First-principles data

Calculations on O_N near the interface of the Si3N4-capped polar faces of GaN (Si3N4/GaN interface 2, nitrogen-polar (000-1) orientation of the GaN, 6.0 Å into the GaN) with TASK (remark: one site in one model; shallow levels aren't counted) yield an equilibrium defect charge state across the full band gap of GaN of 1 e.
Calculations on Al2SiO5/GaN(0001) interface with a nearby oxygen vacancy (3.7 Angstrom into the amorphous Al2SiO5 layer from interface 2, the N-face (000-1) GaN/Al2SiO5 interface, site bonded to 1 Al, 1 Si) with DFT (r2SCAN) (remark: one site in one model; shallow levels aren't counted; includes a wider rearrangement of the stack; a lower structure may be missing) yield an equilibrium defect charge state across the full band gap of GaN of 2 e.
Calculations on Mg on Ga's site with added H near the interface of pseudomorphic Al0.25Ga0.75N on GaN(0001) (3.7 Å into the GaN from interface 1, the Ga face, (0001), of GaN against Al0.25Ga0.75N) with DFT (r2SCAN) (remark: one site in one model; shallow levels aren't counted) yield an equilibrium defect charge state across the full band gap of GaN of 0.00 e.
Calculations on Ga-on-Al substitution close to the Al2O3/GaN(0001) heterointerface (depth 0.9 Å in a-Al2O3 from interface 2 with the N face (000-1) of GaN, site with 1 N and 3 O neighbours) with hybrid DFT (HSE06) (remark: one site in one model; shallow levels aren't counted) yield an equilibrium defect charge state across the full band gap of GaN of 0.00 e.